DFT results

formula & system & functional & remark & result \\
\hline
a regular In-O bond near the interface of amorphous HfO2 on amorphous InGaZn4O7 & 0.7 Å into the amorphous InGaZn4O7 from interface 2, total charge 0, reaction: among the atoms of In-O + HF, a step that breaks Ga-F, Zn-O, Zn-O, Zn-O, O-Hf, Hf-O, Hf-O and O-H and forms Zn-F, Zn-O, Zn-O, O-Hf, O-Hf, Hf-O, Hf-O and O-H & r2SCAN+rVV10 & one path at one site in one model; an end point may not be fully relaxed; may include a change elsewhere in the stack; not checked against measurements & energy of the initial state with respect to the neutral site plus free HF -1.21 eV; final-state energy, E$_{FS}$, with the bare neutral site and HF in the gas phase as the energy zero -1.04 eV \\
regular Si-O bond near the a-HfO$_{2}$/a-SiO$_{2}$ interface & 1.3 Å into the amorphous SiO2 from interface 1, total charge 0, reaction: Si-O + HF → Si-F + H-O & DFT (r2SCAN) & one path at one site in one model; an end point may not be fully relaxed; the path dips below its start; not checked against measurements & energy of the initial state with respect to the neutral site plus free HF -0.09 eV \\